Simulation summary

Q: What does HSE06 hybrid DFT give for hexagonal BaSi4O9 in P-6c2, #188?
A: The theoretical smallest direct gap is 6.40 eV.

Q: What does HSE06 hybrid DFT give for cubic MgSeO3·3H2O in P2_13, #198?
A: The theoretical smallest direct gap is 6.59 eV.

Q: What does HSE06 hybrid DFT give for cubic Li4Al4AsSe6Br in F-43m, #216?
A: The theoretical smallest direct gap is 3.30 eV.

Q: What does r2SCAN+U give for orthorhombic Li2MnTiO4 in Imma, #74?
A: The theoretical smallest direct gap is 0.74 eV.